Relaxed structures from a DFT study of the reaction (CH3)3CNH2* → CH3C(CH2)(CH3)NH2* + H* on Ir(111) precovered with 7.8 CO per nm²

They can include metastable forms and reference structures, such as a clean host or a free molecule. Learned potentials proposed many of the starting structures, and made any amorphous part.

A slab (C8Ir96O8), relaxed in rev-vdW-DF2 with the first 64 atoms held:
112
Lattice="10.9144 0 0 -5.4572 9.4522 0 0 0 30" pbc="T T F"
Ir 1.364 0.788 6
Ir 4.093 0.788 6
Ir 6.822 0.788 6
Ir 9.55 0.788 6
Ir 0 3.151 6
Ir 2.729 3.151 6
Ir 5.457 3.151 6
Ir 8.186 3.151 6
Ir -1.364 5.514 6
Ir 1.364 5.514 6
Ir 4.093 5.514 6
Ir 6.822 5.514 6
Ir -2.729 7.877 6
Ir 0 7.877 6
Ir 2.729 7.877 6
Ir 5.457 7.877 6
Ir 0 0 8.228
Ir 2.729 0 8.228
Ir 5.457 0 8.228
Ir 8.186 0 8.228
Ir -1.364 2.363 8.228
Ir 1.364 2.363 8.228
Ir 4.093 2.363 8.228
Ir 6.822 2.363 8.228
Ir -2.729 4.726 8.228
Ir 0 4.726 8.228
Ir 2.729 4.726 8.228
Ir 5.457 4.726 8.228
Ir -4.093 7.089 8.228
Ir -1.364 7.089 8.228
Ir 1.364 7.089 8.228
Ir 4.093 7.089 8.228
Ir 0 1.575 10.456
Ir 2.729 1.575 10.456
Ir 5.457 1.575 10.456
Ir 8.186 1.575 10.456
Ir -1.364 3.938 10.456
Ir 1.364 3.938 10.456
Ir 4.093 3.938 10.456
Ir 6.822 3.938 10.456
Ir -2.729 6.301 10.456
Ir 0 6.301 10.456
Ir 2.729 6.301 10.456
Ir 5.457 6.301 10.456
Ir -4.093 8.665 10.456
Ir -1.364 8.665 10.456
Ir 1.364 8.665 10.456
Ir 4.093 8.665 10.456
Ir 1.364 0.788 12.684
Ir 4.093 0.788 12.684
Ir 6.822 0.788 12.684
Ir 9.55 0.788 12.684
Ir 0 3.151 12.684
Ir 2.729 3.151 12.684
Ir 5.457 3.151 12.684
Ir 8.186 3.151 12.684
Ir -1.364 5.514 12.684
Ir 1.364 5.514 12.684
Ir 4.093 5.514 12.684
Ir 6.822 5.514 12.684
Ir -2.729 7.877 12.684
Ir 0 7.877 12.684
Ir 2.729 7.877 12.684
Ir 5.457 7.877 12.684
Ir -1.345 2.373 14.877
Ir 1.388 2.364 14.907
Ir 4.075 2.366 14.912
Ir 6.805 2.363 14.872
Ir -2.718 4.748 14.885
Ir 0.014 4.743 14.906
Ir 5.444 4.726 14.886
Ir -4.08 7.094 14.904
Ir -1.373 7.091 14.95
Ir 1.357 7.065 14.91
Ir 4.093 7.069 14.887
Ir -5.431 9.445 14.888
Ir -2.727 9.435 14.949
Ir -0.021 9.436 14.892
Ir 2.722 9.433 14.87
Ir 2.722 4.718 14.976
Ir -0.047 1.567 17.041
Ir 5.526 1.573 17.041
Ir 8.197 1.569 17.047
Ir -1.386 3.89 17.039
Ir 6.859 3.893 17.032
Ir 5.466 6.294 17.027
Ir 1.409 8.699 17.04
Ir 4.073 8.697 17.032
Ir 2.739 1.572 17.223
Ir 0.01 6.297 17.242
Ir 1.34 3.913 17.268
Ir 4.172 3.936 17.301
Ir -2.757 6.244 17.282
Ir 2.78 6.34 17.293
Ir -4.155 8.658 17.291
Ir -1.316 8.682 17.265
C 2.74 1.579 19.077
C 0.962 3.69 19.069
C 4.519 3.964 19.116
C -2.948 5.978 19.103
C 0.028 6.287 19.092
C 2.987 6.617 19.111
C -4.477 8.613 19.112
C -1.03 8.841 19.088
O 2.744 1.583 20.231
O 0.707 3.539 20.187
O 4.748 3.999 20.249
O -3.075 5.802 20.239
O 0.042 6.284 20.247
O 3.139 6.786 20.244
O -4.693 8.581 20.247
O -0.827 8.954 20.22
